[DFT-PBE] EuCdGeS4 (Ama2): volume = 24.4 Å³ per atom
[r2SCAN+rVV10] sphene (CaTiSiO5) (C2/c): polycrystalline shear modulus G = 72.8 GPa, polycrystalline elastic modulus E = 186 GPa, effective isotropic Poisson ratio = 0.278, single-crystal elastic constant C11 = 219 GPa, single-crystal elastic constant C12 = 82.4 GPa, single-crystal elastic constant C13 = 67.1 GPa